First-principles data

Hf5Cr in Cmmm, on the lattice of Ti5Cr
functional: DFT-r2SCAN
density of states within about 0.2 eV of the Fermi level: 0.927 states/eV per atom